Computed values

| crystal | symmetry | method | remark | formation energy [eV/atom] |
|---|---|---|---|---|
| spinel MgGa₂O₄ | - | SevenNet-l3i5 (machine-learned potential) | - | -2.13 |
| RuBiAs | P21/c | r2SCAN+SOC | doubtful: it includes the strain energy of another functional's geometry | -0.13 |